Simulation summary

Compound; Case; Theory; ⟨d(C–O)⟩ over 3 O neighbors of the defect C [angstrom]; Total spin moment m_spin [Bohr magnetons]
alpha-alumina; pair made of a Zn-for-Al substitution and a C-for-Al substitution, charge +1, C1 symmetry; r2SCAN meta-GGA; 1.296; 1